ruthenium (0001) with 100% of its fcc hollows filled by adsorbed H, reaction MoOCl4 → MoOCl3* + Cl*, simulation cell cross-section 1.01 nm² by r2SCAN+rVV10 (remark: the saddle may be that of another motion) => Bader charge of the reacting Ru atom at the transition state 0.27 e, Bader charge of the reacting Mo atom at the transition state 2.15 e, Bader charge of the reacting Cl atom at the transition state -0.48 e
a-HfO$_2$ (6.7 OH nm⁻²) bearing O-Ru(cymene)(chd·H)* from O-H* + Ru(cymene)(chd) → O-Ru(cymene)(chd·H)*, H2 adsorbed, simulation cell cross-section 1.19 nm² by rev-vdW-DF2//r2SCAN+rVV10 (remark: not checked against measurements; one patch of a glass that a learned potential made) => molecular ΔE$_{ads}$ (negative for binding) -0.11 eV
methylated amorphous SiO2 (a model of SiOCH), with 2.8 Si-CH3 and 1.4 OH per nm², triisobutylaluminium adsorbed on a full inhibitor layer of (dimethylamino)trimethylsilane (bound by SiMe3(NMe2) + H* → SiC3H9* + C2H7N; 0.7 per nm²), 1.45 nm² cell, gas at 10 Pa by transition-state theory on optB88-vdW//r2SCAN+rVV10 (remark: not checked against measurements; one patch of a glass that a learned potential made; the slab may have a lower form; with estimated vibrations) => log₁₀ of the equilibrium fractional surface coverage of the undissociated molecule at 250 °C, reactions excluded -4.7
β-Si3N4(0001) with 6.0 OH and 6.0 NH per nm², carrying the product of O-H* + Ru(PhEt)(Et-chd) → O-Ru(PhEt)(Et-chd·H)*, reaction Ru(PhEt)(Et-chd·H)* + H2 → RuH(PhEt)(Et-chd·H)* + H* (with that H on an atom that held the fragment), in-plane cell area 1.50 nm², pressure of the gas 10 Pa by transition-state theory on r2SCAN+rVV10 (remark: not checked against measurements; a by-product's leaving isn't counted; a lower path may exist; a product has no bond to the surface, and might desorb; other bonds change too; the product can fall back, so it assumes a further step that takes 1 s; the slab has a lower form; with estimated vibrations) => lg(r$_{net}$ / s⁻¹) per site, competing pathways excluded, T = 150 °C -7.3, lg(r$_{net}$ / s⁻¹) per site, competing pathways excluded, T = 250 °C -5.3, lg(r$_{net}$ / s⁻¹) per site, competing pathways excluded, T = 350 °C -5.0, lg(r$_{net}$ / s⁻¹) per site, competing pathways excluded, T = 450 °C -5.8
bare TiN(100), reaction [C3H3N2]* + Ru(tmm)(CO)3 → [C3H3N2]Ru(tmm)(CO)2* + CO (Ru(tmm)(CO)3 = tricarbonyl(trimethylenemethane)ruthenium) at a full inhibitor layer of imidazole (bound by imidazole → C3H3N2* + ½ H2; 3.9 per nm²), 1.78 nm² cell, gas at 10 Pa by transition-state theory on r2SCAN+rVV10 (remark: not checked against measurements; a higher saddle may lie on the way; from a constrained structure, not a true saddle; its electronic state is in doubt; other bonds change too; the top may be a constrained point on the way into the layer; with estimated vibrations) => lg(r$_{net}$ / s⁻¹) per site, competing pathways excluded, T = 150 °C -13.9, lg(r$_{net}$ / s⁻¹) per site, competing pathways excluded, T = 250 °C -11.7, lg(r$_{net}$ / s⁻¹) per site, competing pathways excluded, T = 350 °C -10.2
bare Co(0001) as against amorphous SiO$_2$ with 4.1 × 10¹⁴ OH/cm², initial uptake of bis(acetylacetonato)dicarbonylruthenium with no inhibitor, precursor supplied at 10 Pa by transition-state theory on rev-vdW-DF2//r2SCAN+rVV10 (no better than guessing on published processes) (remark: this method missed its lab check on sticking probabilities; first steps on ideal surfaces, not a film's selectivity; one patch of a glass that a learned potential made; the slab has a lower form; this approach missed its lab check on selectivity; uptake on Co(0001) may be too high; uptake on SiO2 is rough) => base-10 logarithm of the uptake rate on Co(0001) relative to SiO$_2$ at 250 °C 11.5, base-10 logarithm of the uptake rate on Co(0001) relative to SiO$_2$ at 350 °C 10.0
amorphous Al2O3 with 7.2 OH per nm², carrying the product of O-H* + CoCp2 → O-Co(C5H5)* + CpH, reaction Co(C5H5)* + H2 → CoH* + CpH, 1.11 nm² cell by r2SCAN+rVV10 (remark: one patch of a glass that a learned potential made; the precursor's own reaction is doubtful; the reference surface isn't in its lowest form; the reference surface relaxed to a lower form; the slab has a lower form; the surface rearranged as it relaxed) => zero-point energy difference between the transition state and the separated reactants 0.15 eV
clean TiSi$_2$(001) with the C54 structure, H2O adsorbed on a full inhibitor layer of 3-hexyne (bound by hexyne → C6H9* + H*; 2.6 per nm²), simulation cell cross-section 1.57 nm² by optB88-vdW//r2SCAN+rVV10 (remark: r2SCAN+rVV10 missed its lab check on layers' densities and losses; the slab has a lower form) => molecular ΔE$_{ads}$ (negative for binding) -0.26 eV